Computed values

| formula | symmetry | case | method | workfunction [eV] |
|---|---|---|---|---|
| Pt2PdIn4 | R-3m | (10-11) surface, 3.6 Å film | LDA | 4.2 |